optB88-vdW predicts that Ge3Si5 [R3m] (remark: doubtful: it includes the strain energy of another functional's geometry) has a heat of formation of 0.03 eV atom⁻¹. LC-ωPBE gives Na2PbGeSe4 [Cm] (+0.75% biaxial strain in the (010) plane) a calculated smallest valence-to-conduction band gap at the same k-point of 6.827 eV. DFT-r2SCAN gives TiWSi3C5 [P3m1, #156] (under uniaxial strain of -0.8% in the [11-20] direction) a lowest zone-centre optic mode frequency (negative when imaginary) of 73.34 cm⁻¹. DFT-PBEsol gives CuSc3O6 [P-1, #2] (remark: without LO-TO splitting) a highest optical phonon frequency at Γ of 665 cm⁻¹. DFT-PBEsol predicts that Mg2SiGeO6 [R3] has a low-frequency dielectric constant of 10.1. DFT-PBEsol gives Hg2SeTe [R3m] (+3% biaxial strain in the (11-20) plane) a cell volume per atom of 32.6 Å³ per atom. DFT-r2SCAN predicts that NiSi2P3 [Imm2, #44] (under uniaxial strain of +3% in the [100] direction) (remark: without LO-TO splitting) has a highest optical phonon frequency at Γ of 509 cm⁻¹. mBEEF gives PdSrAs [I41md, #109] an average DOS within approximately ±0.4 eV of the Fermi level of 0.431 states/eV per atom. DFT-r2SCAN gives MgRuPtAl [F-43m] a heat of formation of -0.75 eV atom⁻¹. DFT-r2SCAN gives ZnLi2F4 [I4/mmm, #139] a mass per unit volume of 3.123 g/cm^3, an average nearest-neighbor distance of 1.842 angstrom, a cell length a of 3.991 angstrom, a lattice parameter c of 10.36 angstrom and a mean distance d_avg of the 9 nearest atoms from the Li site of 2.571 angstrom. rev-vdW-DF2 gives ordered Ga0.8Al0.2P0.4Sb0.6 [Cm, #8] (remark: doubtful: it includes the strain energy of another functional's geometry) a heat of formation of -0.23 eV atom⁻¹. RS-DDH predicts that Mg2CaP2O8 [P-3, #147] (at the lattice parameters of SrMg2P2O8) has a calculated smallest valence-to-conduction band gap at the same k-point of 8.787 eV.